DFT results

Formula; Space group; Case; Theory; Result; experimental value
trigonal BaSi2; P-3m1; -; WC; theoretical band gap E_g 0.0 eV; BaSi2 (orthorhombic): band gap 1.3 eV (polycrystal, resistivity vs temperature)
Ca₄SnP; P4/mmm; -; PBEsol; formation energy from the elements -0.8 eV/atom; -
SrO₄Cl₂; Ccce; free-standing 2D crystal, 2 layers; HSE06+D3; theoretical band gap E_g 4.6 eV; -
VPdS₂; P6̄m2; neutral point defect v_Pd, 36-atom cell; HISS; electronic density of states near the Fermi level (within about 0.4 eV) 0.342 states/eV per atom; -
Nb₂WMo₈(110); C2/m; 9.3 Å film; HSE06; electronic density of states near the Fermi level (within about 0.2 eV) 0.616 states/eV per atom; -
Ga₃Al₂P₂Sb₃; Cm; -; PET-OMat-S (machine-learned potential); formation energy from the elements -0.3 eV/atom; -
SrAuP; P213; (001) surface, 13.1 Å film; HISS; theoretical lowest direct band-gap energy E_dir 1.150 eV; -
KLaZr₂O₆; C2/m; -; r²SCAN; "Voigt–Reuss–Hill shear modulus 34.18 GPa; E_VRH 90.21 GPa; Poisson's ratio from the Hill-averaged bulk and shear moduli 0.320; longitudinal wave velocity of the polycrystalline aggregate 5.685 km/s; transverse sound velocity v_t of the polycrystalline aggregate 2.928 km/s; Debye temperature derived from elastic moduli 365.7 K"; -
Nb₈CN₃; P3̄m1; neutral point defect V_N (site 1 of 2), 48-atom cell; HSE06; electronic density of states near the Fermi level (within about 0.4 eV) 0.412 states/eV per atom; -
Ti₆N₅; C2/m; -; PBEsol; bulk modulus B 249 GPa; -
Ti₂CSb(101̄0); P6₃/mmc; 5.6 Å film; PBEsol; theoretical band gap E_g 0.0 eV; -
alpha-Ta; -; point defect Pd_Ta, 1 in 32; PET-OMat-S (machine-learned potential); ΔE_sub -0.7 eV; -